| crystal | system | method | remark | result |
|---|---|---|---|---|
| hydrogen-terminated silicon (110) with one Si-H bond per top-layer atom | etch step H2O2(g) → H2O (near the surface, with no covalent bond to it) + O (on the site's own Si and its neighbour Si), with the surface's Si-Si parted (the first reaction of H2O2 near the Si-Si back bond of (*Si)(*SiH)2Si(OH)), in-plane cell area of 1.25 nm² | r2SCAN+rVV10 | - | change in the slab's outward dipole per simulation cell on going from the unreacted surface to the saddle point 0.00 e Å; TS Hirshfeld charge (reacting Si atom) 0.18 e; change in outward dipole moment per cell from the initial surface to the adsorbed products 0.12 e Å |
| α-cristobalite SiO2(101) at a single-silanol coverage of 4.9 groups/nm² | etch step (*O)3SiH + HCl(g) → (*O)2SiHCl + *OH (HCl breaking the Si-O back bond), in-plane cell area of 1.63 nm² | r2SCAN+rVV10 | - | change in outward dipole moment per cell from the initial surface to the adsorbed products 0.02 e Å |
| hydrogen-terminated germanium (110) with one Ge-H bond per top-layer atom | etch step (*Ge)(*GeH)2GeH + H2O(g) → (*Ge)(*GeH)2Ge(OH) + H2(g) (H2O replacing H), in-plane cell area of 1.36 nm² | r2SCAN+rVV10 | - | change in the slab's outward dipole per simulation cell on going from the unreacted surface to the saddle point -0.06 e Å; TS Hirshfeld charge (reacting Ge atom) 0.16 e; TS Hirshfeld charge (reacting O atom) -0.22 e; Δμ_⊥ per cell (outward positive, post-step minus pre-step surface, any gas product gone) -0.13 e Å |
| Si0.5Ge0.5(100)-(2×1), with one H on each dimer atom | etch step (*Ge)SiH3 → *GeH + SiH2(g) (SiH2 leaving; once the site has reacted with 2 H2), at the Si that starts bonded to H at 1.48, H at 1.48, H at 1.49 and Ge at 2.39 Å, whose 1.48 Å bond breaks, whose 2.39 Å bond breaks, 1.22 nm² cell | r2SCAN+rVV10 | may include the relief of strain in an etched pit; one random arrangement of the alloy | Δμ_⊥ per cell (outward positive, post-step minus pre-step surface, any gas product gone) 0.02 e Å |
| (0001) face of beta-Si3N4 carrying 6.0 OH and 6.0 NH groups per square nanometer | etch step (*N)2(*NH)Si(OH) + HF(g) → (*N)2(*NH)SiF + H2O(g) (HF replacing OH, with a neighbouring group of the surface as the proton's relay), in-plane cell area of 1.50 nm² | r2SCAN+rVV10 | the surface is metastable, as it has a lower form | Δμ_⊥ per cell (outward positive, post-step minus pre-step surface, any gas product gone) 0.04 e Å |
| AlN(10-10) surface with one NH2 on every surface Al atom and one H on every surface N atom | etch step *Al + *NH2 + HF(g) → *Al-F + NH3(g) (HF turning NH2 into NH3), in-plane cell area of 0.93 nm² | r2SCAN+rVV10 | - | Δμ_⊥ per cell (outward positive, post-step minus pre-step surface, any gas product gone) -0.15 e Å |